Calculated properties

| compound | method | remark | result |
|---|---|---|---|
| NaCl(100)/SrCN2(11-20) stack, lattice match 3 | r²SCAN+rVV10 with HSE06 band edges | - | valence band offset of NaCl with respect to SrCN2 -2.33 eV; conduction band offset of NaCl with respect to SrCN2 -0.0536 eV |
| trigonal La2O3(0001)/tetragonal BaTiO3(100) stack | r²SCAN+rVV10 with HSE06 band edges | - | valence band offset of La2O3 with respect to BaTiO3 0.185 eV; conduction band offset of La2O3 with respect to BaTiO3 2.17 eV |
| P-3m1 Pr2O2Se(01-11) on F-43m CdTe(110) | r²SCAN+rVV10 with HSE06 band edges | 4f levels left out | valence band offset of Pr2O2Se with respect to CdTe -0.597 eV; conduction band offset of Pr2O2Se with respect to CdTe 1.11 eV |
| YAlO3(100)/Rh2O3(001) stack | r²SCAN+rVV10 with HSE06 band edges | - | valence band offset of YAlO3 with respect to Rh2O3 -1.72 eV; conduction band offset of YAlO3 with respect to Rh2O3 3.08 eV |